VGa (Cmcm), +1.5% biaxial strain in the (001) plane, other dimensions held
functional: r²SCAN
min. optical phonon freq. at Γ (imag. as negative): -44.67 cm^-1

AlBN2 (P-4m2)
functional: r²SCAN
min. optical phonon freq. at Γ (imag. as negative): 446.0 cm^-1
mean phonon thermal conductivity κph at a temperature of 300 K: 96.31 W/m·K
lattice contribution to the thermal conductivity normal to the c axis at 300 K: 104.0 W/m·K
lattice thermal conductivity in the c direction at 300 K: 81.01 W/m·K
isotopically pure lattice thermal conductivity κ_pure at 300 K, averaged over x, y and z: 98.83 W/m·K

Sn2ZrHf3 (No. 115), -0.5% biaxial strain in the (001) plane
functional: PBEsol
min. optical phonon freq. at Γ (imag. as negative): 62.34 cm^-1

Al5ScN6 (No. 115)
functional: PET-MAD-S 1.6 (machine-learned potential)
min. optical phonon freq. at Γ (imag. as negative): 130.6 cm^-1
mean phonon thermal conductivity κph at a temperature of 300 K: 114.5 W/m·K
lattice contribution to the thermal conductivity normal to the c axis at 300 K: 142.4 W/m·K
lattice thermal conductivity in the c direction at 300 K: 58.62 W/m·K
isotopically pure lattice thermal conductivity κ_pure at 300 K, averaged over x, y and z: 114.6 W/m·K

LaCu4In (F-43m), -2% biaxial strain in the (001) plane
functional: PET-OMat-S (machine-learned potential)
min. optical phonon freq. at Γ (imag. as negative): 98.50 cm^-1

In6Zr3HfMg2 (No. 107)
functional: PBEsol
min. optical phonon freq. at Γ (imag. as negative): 47.04 cm^-1

baddeleyite-type titanium(IV) oxide
functional: r²SCAN
min. optical phonon freq. at Γ (imag. as negative): 132.8 cm^-1
mean high-frequency relative permittivity: 6.899
polarization-averaged long-wavelength refractive index: 2.627
measured: TiO2 (anatase, I41/amd): refractive index = 2.55 (powder); TiO2 (rutile, P42/mnm): electronic permittivity = 7.37 (weighted mean over directions)

AlWB4 (No. 191)
functional: PBEsol
min. optical phonon freq. at Γ (imag. as negative): 118.9 cm^-1

AlIn4CuSe8 (No. 111)
functional: HSE06
min. optical phonon freq. at Γ (imag. as negative): 44.74 cm^-1

Li2SiSe3 (Imm2), on the lattice of Li2GeSe3
functional: B3LYP
min. optical phonon freq. at Γ (imag. as negative): 69.22 cm^-1

Al4InP4As (No. 160)
functional: PBEsol
min. optical phonon freq. at Γ (imag. as negative): 48.05 cm^-1
mean high-frequency relative permittivity: 8.979
mean phonon thermal conductivity κph at a temperature of 300 K: 30.33 W/m·K
lattice contribution to the thermal conductivity normal to the c axis at 300 K: 38.41 W/m·K
isotopically pure lattice thermal conductivity κ_pure at 300 K, averaged over x, y and z: 30.37 W/m·K
polarization-averaged long-wavelength refractive index: 2.997

La3PS2 (Immm)
functional: r²SCAN
min. optical phonon freq. at Γ (imag. as negative): 95.62 cm^-1